Computed values

C-site B (site 1 of 3) in C5 Hf3 Nb3 (Cm) (20% B) was studied in GGA-PBE, where its density of states within about 0.4 eV of the Fermi level equals 0.344 states/eV per atom.
The (010) surface plane of O5 Ta1 V1 (P2_1/m) (3.7 Å film) was studied in GGA-PBE, where its surface energy equals 0.4 J/m2.
A sheet of TaMoSe4 (Cm) (1 layer) was studied in r2SCAN meta-GGA, where its calculated band gap equals 0.0 eV.
Within r2SCAN+rVV10, S1 Te1 W1 (R3m) (remark: doubtful: it includes the strain energy of another functional's geometry) is found to have an energy of formation of -0.4 eV/atom.
The (100) surface plane of stannic oxide (I4/m) (10.7 Å film) was studied in GGA-PBEsol, where its ionization energy equals 7.3 eV. As measured, SnO2 (P42/mnm) has an ionisation energy of 7.9 eV (valence band maximum relative to vacuum).
Within GGA-PBEsol, a neutral Ga vacancy in Au5 Ga1 (R32) (24-atom cell) is found to have a density of states within about 0.4 eV of the Fermi level of 0.342 states/eV per atom.
Within DFT-LDA, the (101) surface plane of Ge1 Sb1 Zr1 (P4/nmm) (6.9 Å film) is found to have a work function of 4.8 eV.
Se4 Sn1 Ta1 (P2/m) was studied in PBE+D3(BJ), where its mean spacing of the layers equals 5.911 Å.
The (0001) surface plane of α-quartz silicon dioxide (P3_221) (11.0 Å film) was studied in GGA-PBE, where its ionization energy equals 8.4 eV. As measured, SiO2 (amorphous) has an ionisation energy of 9.4 eV.
The (11-20) surface plane of S1 Se1 Zn2 (R3m) (3.9 Å film) was studied in PW91, where its electron affinity equals 3.3 eV.
Within revPBE, the (010) surface of HfSiO4 (Cmmm) (9.8 Å film) is found to have an electron affinity of 5.5 eV.
A 2D slab of niobium(IV) selenide (P6_3/mmc) (4 layers) was studied in rev-vdW-DF2, where its density of states within about 0.2 eV of the Fermi level equals 0.909 states/eV per atom.